DFT results

crystal & space group & functional & result \\
\hline
Ba2 S6 Th1 Zr1 & P2$_1$/c & r²SCAN+rVV10 & average QTAIM atomic volume of Ba 27.2 Å^3; average QTAIM atomic volume of Th 20.4 Å^3; average QTAIM atomic volume of Zr 12.4 Å^3; average QTAIM atomic volume of S 30.9 Å^3 \\
Al1 Zn7 & P$\bar{6}$m2 & r²SCAN & average QTAIM atomic volume of Zn 15.2 Å^3; average QTAIM atomic volume of Al 11.8 Å^3 \\
Ba2 Fe1 In1 O5 & Cmc2$_1$ & r²SCAN+U & average QTAIM atomic volume of Ba 22.8 Å^3; average QTAIM atomic volume of Fe 9.7 Å^3; average QTAIM atomic volume of In 12.6 Å^3; average QTAIM atomic volume of O 15.1 Å^3 \\
As1 Cu1 Ge1 Zr1 & P4/nmm & r²SCAN & average QTAIM atomic volume of Zr 14.1 Å^3; average QTAIM atomic volume of Cu 13.0 Å^3; average QTAIM atomic volume of Ge 19.5 Å^3; average QTAIM atomic volume of As 20.0 Å^3 \\